DFT results

At the HISS level, oxygen vacancy near the Si2N2O/Si(001) interface (at a depth of 0.3 Å in amorphous Si2N2O from interface 1, 2-fold coordinated by Si) (remark: one site in one model; a metastable level in HSE06; includes a wider rearrangement of the stack; the carrier is trapped on other atoms nearby; the same calculation in HSE06 missed its lab check) shows a transition level above valence band of Si (+1/0) of 0.15 eV.